## a-Si₃N₄ with 4.3 NH₂/nm² and 4.3 NH/nm², reaction SiMe3(NHSiMe3) → hmds* + H* (by N-H scission, opening one of the surface's Si-N bonds; SiMe3(NHSiMe3) = hexamethyldisilazane), 1.16 nm² supercell, gas pressure 10 Pa
transition-state theory on ωB97M-V//r²SCAN+rVV10 results
remark: r2SCAN+rVV10 missed its lab check on sticking probabilities; its edge-sharing tetrahedra may be unusually reactive; one patch of a glass that a learned potential made; the product can fall back, so it assumes a further step that takes 1 s; the saddle covers only part of the step; the slab has a lower form; with estimated vibrations
log10 of the net rate per site in s⁻¹ at 150 °C, for this reaction in the absence of competing ones: -18.6
log10 of the net rate per site in s⁻¹ at 250 °C, for this reaction in the absence of competing ones: -16.1
log10 of the net rate per site in s⁻¹ at 350 °C, for this reaction in the absence of competing ones: -15.9
log10 of the net rate per site in s⁻¹ at 450 °C, for this reaction in the absence of competing ones: -16.1

## non-crystalline SiO₂ with 4.1 surface OH groups per square nanometer, reaction [C4H10O3P]* + Ru(chd)(CO)3 → [C4H10O3P]Ru(chd)(CO)2* + CO (Ru(chd)(CO)3 = tricarbonyl(1,3-cyclohexadiene)ruthenium) at a full inhibitor layer of butylphosphonic acid (bound by BuPO3H2 + OH* → PC4H10O3* + H2O; 3.4 per nm²), less one molecule per cell,, 1.45 nm² supercell, gas pressure 10 Pa
transition-state theory on HSE06-D3(BJ)//r²SCAN+rVV10 results
remark: not checked against measurements; no saddle was found; one patch of a glass that a learned potential made; the products lie above the transition state; the slab has a lower form; with estimated vibrations
log10 of the net rate per site in s⁻¹ at 150 °C, for this reaction in the absence of competing ones: -8.2
log10 of the net rate per site in s⁻¹ at 250 °C, for this reaction in the absence of competing ones: -6.6
log10 of the net rate per site in s⁻¹ at 350 °C, for this reaction in the absence of competing ones: -5.5

## bare W(110) surface, reaction SiH3(NiPr2) → SiH2(NiPr2)* + H* (SiH3(NiPr2) = (diisopropylamino)silane) at a full inhibitor layer of butanethiol (bound by BuSH → C4H9* + S* + ½ H2; 2.7 per nm²), 1.48 nm² supercell, gas pressure 10 Pa
transition-state theory on optB88-vdW//r²SCAN+rVV10 results
remark: not checked against measurements; a higher saddle may lie on the way; the inhibitors move aside, over an unknown barrier; with estimated vibrations
log10 of the net rate per site in s⁻¹ at 150 °C, for this reaction in the absence of competing ones: 4.3
log10 of the net rate per site in s⁻¹ at 250 °C, for this reaction in the absence of competing ones: 4.3
log10 of the net rate per site in s⁻¹ at 350 °C, for this reaction in the absence of competing ones: 4.3

## non-crystalline Al₂O₃ with 7.2 surface OH groups per square nanometer, reaction [C11H19O2]* + Mo(CO)6 → [C11H19O2]Mo(CO)5* + CO at a full inhibitor layer of 2,2,6,6-tetramethyl-3,5-heptanedione (enol) (bound by Hthd + OH* → C11H19O2* + H2O; 1.8 per nm²), 1.11 nm² supercell, gas pressure 10 Pa
transition-state theory on HSE06-D3(BJ)//r²SCAN+rVV10 results
remark: not checked against measurements; one patch of a glass that a learned potential made; the slab has a lower form; with estimated vibrations
log10 of the net rate per site in s⁻¹ at 150 °C, for this reaction in the absence of competing ones: -20.4
log10 of the net rate per site in s⁻¹ at 250 °C, for this reaction in the absence of competing ones: -16.6
log10 of the net rate per site in s⁻¹ at 350 °C, for this reaction in the absence of competing ones: -13.9